Computed values

compound & symmetry & system & method & result \\
\hline
O24Sb15Y & #6 & - & r²SCAN, without spin-orbit coupling, over all directions & electron band mass 1.41 m_e \\
Sr6TaO8 & Fm-3m & (111) surface & r²SCAN & adsorption energy of the undissociated H2 molecule with the r²SCAN meta-GGA -0.10 eV \\